Simulation summary

- I4_1/a CaMoO4(112)/I-42m Zr3GeO8(001) interface, lattice match 2: r2SCAN+rVV10 with HSE06 band edges valence band offset ΔEv (positive if lower in Zr3GeO8) -0.335 eV, conduction band offset ΔEc (positive if lower in Zr3GeO8) -1.23 eV